A substitutional N impurity at the O site (site 2 of 5) in VY2O5 [C2/c] (1 in every 20 substituted) was studied in GGA-PBEsol, where its calculated gap between filled and empty levels equals 0.116 eV.
RhAsTe [Pca2_1] was studied in GGA-PBEsol (remark: without LO-TO splitting), where its highest zone-center phonon frequency equals 257 cm⁻¹.
Within HISS, MnTiTe8 [P422] (remark: doubtful: it relaxed to a cell whose proportions differ from the given one's by over 8%) is found to have a volume of 30.4 Å³ per atom.
A substitutional N impurity at the C site (site 1 of 3) in Zr6C5O [C2/m] (1 in every 20 substituted) was studied in HSE, where its density of states within about 0.4 eV of the Fermi level equals 0.183 states/eV per atom.
A neutral Na vacancy in NaBe4As3 [R-3m] (32-atom cell) was studied in r²SCAN, where its mean outward shift of the defect site's first shell of neighbours equals -0.013 Å and its largest shift of a host atom equals 0.115 Å.
Within r²SCAN, a sheet of WNbSSe3 [Pmn2_1] (3-layer) (remark: doubtful) is found to have a work function of 5.67 eV.
Within GGA-PBEsol, ZnMgSiO4 [P2/m] is found to have an elastic Debye temperature of 689.6 K.
Within GGA-PBEsol, Nb5S2 (110) [I4/mmm] (t_film = 7.1 Å) is found to have a work function of 4.20 eV.
Within r2SCAN+rVV10, Al3Ga2CuY3 (10-10) [P-62m] (t_film = 6.0 Å) is found to have a calculated band gap of 0.00 eV.
tetragonal Ta5Si3 was studied in HSE, where its density of states within about 0.4 eV of the Fermi level equals 0.287 states/eV per atom.
Cu6Pd5Pt [Cmmm] was studied in PET-OMat-S (machine-learned potential) (remark: without LO-TO splitting), where its highest zone-center phonon frequency equals 221 cm⁻¹.
Ag4NiSc5 (110) [P4/mmm] (t_film = 6.9 Å) was studied in r²SCAN, where its mean distance to the nearest neighbour equals 2.789 Å, its distance between the film's outermost nuclei equals 4.863 Å and its shortest distance between two atoms equals 2.498 Å.
Within TPSS, a neutral Zr vacancy (site 2 of 3) in Zr3TiC2Sn2 [P3m1] (relative to the pure elements, supercell of 32 atoms) (remark: doubtful: it includes the strain energy of another functional's geometry) is found to have a formation energy of 4.37 eV.
Within r²SCAN, the (10-10) surface of TaW6 [R-3] (3.4 Å film) is found to have a density of states within about 0.2 eV of the Fermi level of 1.050 states/eV per atom.
Within r²SCAN, CaSrBa2P2O [Immm] is found to have a bulk modulus of 52 GPa.
A substitutional Be impurity at the Mg site in spinel Mg2GeO4 (1 in every 8 substituted) was studied in r²SCAN, where its calculated widest gap near the Fermi level equals 3.642 eV and its calculated gap between filled and empty levels equals 3.642 eV. Measurements on Mg2GeO4 (spinel, Fd-3m) find an optical gap of 5.1 eV (film, spectroscopic ellipsometry).
Sr2RbCsSb2 [P4mm] was studied in PET-OMAD-S (machine-learned potential), where its shear modulus (Hill average) equals 6.44 GPa, its Young's modulus (Hill average) equals 17.02 GPa, its energy of mixing from RbSrSb and CsSrSb in the P4/nmm structure equals 1.014 meV/atom, its Poisson's ratio (Hill average) equals 0.322, its longitudinal speed of sound in a polycrystal equals 2.505 km/s and its transverse speed of sound in a polycrystal equals 1.285 km/s.
Within PET-OMAD-S (machine-learned potential), NbTa3C4 [Pm-3m] is found to have a transverse speed of sound in a polycrystal of 3.391 km/s and an elastic Debye temperature of 506.8 K.
Within PBEsol+SOC, CoRu2 (0001) [P-3m1] (t_film = 12.6 Å) is found to have a surface energy of 2.80 J/m².
Within EV93, a substitutional S impurity at the Cl site in AgScFr2Cl6 [I4/mmm] (1 in every 18 substituted) is found to have a net spin moment of the cell of 1.007 μB and a largest spin moment on one atom of 0.474 μB.
The (100) surface of Sb2OS2 [Cmc21] (3.9 Å film) was studied in rVV10 (remark: doubtful: the cells may differ in a second way, such as a distortion that only some of them made, so their differences needn't come from the stated change), where its ionization potential equals 5.56 eV.
Within r²SCAN, OsRuBa6N6O [R3] is found to have a volume of 21.7 Å³ per atom.
The (100) surface of Mg3MoN4 [C2/m] (9.0 Å film) was studied in HISS (remark: doubtful: it includes the strain energy of another functional's geometry), where its surface energy equals 0.69 J/m².
Sr2Au2PAs [P-6m2] was studied in MACE-MPA-0 (machine-learned potential), where its formation energy equals -0.92 eV per atom.
Within AK13, a substitutional Ge impurity at the As site in InNaK2As2 [C2/c] (1 in every 8 substituted) is found to have a net spin moment of the cell of 1 μB and a largest spin moment on one atom of 0.310 μB.
GeSi8C [Cm] was studied in SCAN+rVV10, where its density of states within about 0.4 eV of the Fermi level equals 0.060 states/eV per atom.
Within HSE, BiInO2 (11-20) [R-3m] (t_film = 8.4 Å) is found to have a calculated band gap of 0.00 eV.
CuNi8 [I4/mmm] was studied in MEAM (force field), where its lowest optical phonon at the zone centre (negative if imaginary) equals 182.7 cm⁻¹.
Co3Al3Pt2Ir4 [I4/mmm] was studied in rVV10 (remark: doubtful: it includes the strain energy of another functional's geometry), where its formation energy equals -0.38 eV per atom.
Within HSEsol, the (100) surface of V2O3 [C2/m] (14.9 Å film) is found to have a calculated band gap of 0.00 eV. As measured, bulk V2O3 (phase not stated) has a band gap of 0.66 eV (70 K).
CrHf2Si2 (100) [P4/mbm] (t_film = 6.4 Å) was studied in GGA-PBEsol, where its density of states within about 0.2 eV of the Fermi level equals 0.801 states/eV per atom, its spin polarisation near the Fermi level equals -39.88 % and its largest spin moment on one atom equals 2.163 μB.
Within r²SCAN, a neutral Ir vacancy (8-fold site) in Ga2Ir3La3 [P2_1/m] (relative to the pure elements, supercell of 32 atoms) is found to have a formation energy of 1.37 eV.